DFT-PBEsol gives a (1 0 0)-oriented surface of Mn1 Rh3 Sc2 in Cmmm, orthorhombic (8.7 Å thick film) a work function φ of 4.2 eV.
DFT-PBEsol predicts that Cr incorporated on the vanadium sublattice in F5 Li3 O1 V1 in P1, triclinic (1 in every 4 substituted) (remark: doubtful) has a computed largest energy gap near the Fermi level of 1.915 eV.
DFT-PBEsol predicts that Au3Sn2Ge2 in C2/m has a volume of 21 Å3/atom.
PET-OMat-S (machine-learned potential) predicts that a (1 1 0)-oriented surface of Bi4 S1 Y5 in I4/m, tetragonal (13.6 Å thick film) has a specific surface energy of 0.7 J/m².
WC gives As2 Co1 P2 Rh1 in Pc, monoclinic (remark: doubtful) a reciprocal of the direction-averaged inverse hole effective mass of 0.626 m_e.
PBEsol+DMFT predicts that Fe1 Mn2 O9 Sr3 in P3m1, trigonal has a maximum long-time d-shell magnetic moment in the paramagnetic phase of 3.536 μB and a max. d-shell μ_inst of 3.719 μB.
DFT-HSE06 predicts that Zr3Au in P4/mmm has a near-Fermi-level density of states (DOS, window half-width ≈ 0.4 eV) of 0.660 states/eV per atom.
DFT-HSE06 gives Ca1 S2 Y1 in C2/m, monoclinic a volume of 22 Å3/atom.
PET-MAD-S 1.6 (machine-learned potential) predicts that Bi1 I1 O2 Ra1 in Cmcm, orthorhombic has a Voigt–Reuss–Hill shear modulus of 17.16 GPa, a polycrystalline Young's modulus (Hill) of 44.06 GPa, a Poisson's ratio (Voigt–Reuss–Hill average) of 0.284, a longitudinal wave velocity of the polycrystalline aggregate of 2.805 km/s, a polycrystalline transverse sound velocity of 1.540 km/s and a ΘD (elastic) of 169.8 K.
DFT-HSE06 predicts that thortveitite-type scandium disilicate has a computed largest energy gap near the Fermi level of 6.454 eV and a computed energy gap between occupied and unoccupied states of 6.454 eV.
DFT-PBEsol predicts that Co2 Hf3 Zn3 in P6̄2m, hexagonal has a c33 of 178.2 GPa, a c44 of 67.47 GPa, a Poisson's ratio (Voigt–Reuss–Hill average) of 0.340, a longitudinal wave velocity of the polycrystalline aggregate of 4.276 km/s, a polycrystalline transverse sound velocity of 2.103 km/s and a ΘD (elastic) of 280.6 K.
r2SCAN+rVV10 gives Cu6 In1 O8 in Fm3̄m, cubic a near-Fermi-level density of states (DOS, window half-width ≈ 0.4 eV) of 0.427 states/eV per atom.